{"compound": "Na3UO4", "space_group": "#139", "method": "TASK", "largest atomic spin magnetic moment [μ_B]": 1.163}
{"compound": "L12 Fe3Pt", "space_group": "Pm-3m", "system": "+3% biaxial strain in the (111) plane", "method": "hybrid DFT (HSE06)", "remark": "doubtful: the cells may be in different spin or electronic states, so their differences needn't come from the stated change; without LO-TO splitting", "highest Γ-point phonon frequency [cm^-1]": 284}
{"compound": "Lu3H3I2ClBr3", "space_group": "Cm", "method": "PET-OMat-S+D3(BJ) (machine-learned potential)", "formation enthalpy [eV/atom]": -1.68}
{"compound": "KNa2CuO2", "space_group": "#139", "method": "DSH", "calculated smallest direct gap [eV]": 5.915}
{"compound": "Co2RuSn", "space_group": "#225", "method": "hybrid DFT (HSE06)", "density of states within about 0.2 eV of the Fermi energy [states/eV per atom]": 0.314, "DOS spin polarization near E_F [%]": -17.73, "largest atomic spin magnetic moment [μ_B]": 2.156}
{"compound": "V2MoFe", "space_group": "#225", "system": "keeping the V2CrFe lattice", "method": "revTPSS", "remark": "doubtful", "mean magnitude of the group velocity on the Fermi surface [10⁵ m/s]": 2.911}
{"compound": "ordered Ga0.25Al0.75Sb0.75As0.25", "space_group": "#25", "system": "+1.5% (100) biaxial strain, out-of-plane dimension fixed", "method": "revTPSS", "calculated smallest direct gap [eV]": 0.564}
{"compound": "CaNbP", "space_group": "#129", "method": "DFT-PBEsol", "volume per atom [A^3/atom]": 19.6}
{"compound": "AuLi2PSe4", "space_group": "#121", "method": "optB88-vdW", "formation enthalpy [eV/atom]": -0.48}
{"compound": "ordered Ta0.5Nb0.5Si2", "space_group": "#8", "method": "LDA (VWN)", "density of states within about 0.2 eV of the Fermi energy [states/eV per atom]": 0.562}
{"compound": "ordered Na0.5Li0.5HS", "space_group": "#5", "method": "PET-OMAD-S (machine-learned potential)", "lowest ω_opt(Γ) (< 0 if imaginary) [cm^-1]": 98.00}
{"compound": "ordered Y2Sc0.5In0.5N3", "space_group": "#6", "method": "DFT-PBEsol", "B_0 [GPa]": 172}
{"compound": "Ag2HfWO6", "space_group": "#148", "method": "r2SCAN+D3(BJ)", "directional harmonic mean hole mass ⟨1/m_h*⟩⁻¹ [m₀]": 2.029}
{"compound": "InZrAg", "space_group": "#194", "system": "keeping the MgZrAg lattice", "method": "hybrid DFT (HSE06)", "calculated energy gap [eV]": 0.00}
{"compound": "ZrAs2O6F2", "space_group": "#164", "method": "r2SCAN+D3(BJ)", "effective mass of electrons [m₀]": 0.66}
{"compound": "anti-NiAs-type NbN", "method": "SCAN", "density of states within about 0.2 eV of the Fermi energy [states/eV per atom]": 0.194, "mean magnitude of the group velocity on the Fermi surface [10⁵ m/s]": 4.369}
{"compound": "ZnGa2SSe3", "space_group": "P1", "method": "DFT-PBEsol", "directional harmonic mean hole mass ⟨1/m_h*⟩⁻¹ [m₀]": 0.309, "G_VRH [GPa]": 27.13, "E_Hill [GPa]": 67.51, "Poisson's ratio (Voigt–Reuss–Hill average)": 0.244, "longitudinal acoustic velocity (polycrystalline average) [km/s]": 4.027, "transverse acoustic velocity v_T in polycrystalline form [km/s]": 2.343}
{"compound": "ordered In0.2Ga0.8P0.8Sb0.2", "space_group": "#8", "method": "evGW0@r2SCAN", "calculated energy gap [eV]": 1.64}
{"compound": "InGa3As3N", "space_group": "Pm", "system": "+3.6% uniaxial strain along [001]", "method": "N12", "calculated energy gap [eV]": 0.00}
{"compound": "NbNi2Si2", "space_group": "I4/mmm", "method": "DFT-PBEsol", "volume per atom [A^3/atom]": 12.7}
{"compound": "Lu2N", "space_group": "#166", "method": "HISS", "calculated energy gap [eV]": 0.00}
{"compound": "TiNbCo2NiAl", "space_group": "#12", "method": "LDA (VWN)", "density of states within about 0.4 eV of the Fermi energy [states/eV per atom]": 0.961}
{"compound": "Fe2Co", "space_group": "#164", "system": "under biaxial strain of +3% in the (0001) plane", "method": "PET-OMat-S (machine-learned potential)", "remark": "without LO-TO splitting", "highest Γ-point phonon frequency [cm^-1]": 276}
{"compound": "ordered Hf0.5Zr0.5Rh3", "space_group": "#123", "system": "keeping the HfNbRh6 lattice", "method": "r2SCAN+SOC", "density of states within about 0.2 eV of the Fermi energy [states/eV per atom]": 0.762}